Computed values

| Crystal | Symmetry | System | Theory | Remark | Result |
|---|---|---|---|---|---|
| tetragonal palladium | I4/mmm | neutral vacancy (V_Pd), +1% biaxial strain in the (001) plane, 27-atom supercell | PBEsol | doubtful | D(E) averaged from about 0.4 eV below to about 0.4 eV above EF 1.578 states/eV per atom |
| cubic Ca-Hg-Bi compound CaHgBi | F4̄3m | Cd substituting for Hg (Cd_Hg), sublattice concentration 1/8 | PBEsol | - | lattice parameter a 7.150 Å; average bond length at the dopant site (8 nearest neighbors) 3.108 Å; relative variation of the volume per atom 0.143 % |
| BAlSb2 | P-4m2 | - | PBE | - | lattice parameter a 4.030 Å; unit cell dimension c 5.926 Å |
| hexagonal titanium indium aluminum nitride (Ti₄InAlN₂) | P6̄m2 | neutral In-on-Ti antisite defect (In_Ti) (site 1 of 2), 32-site supercell, all Δμ = 0 relative to the elemental phases | PBE | - | defect formation enthalpy ΔHf 3.75 eV |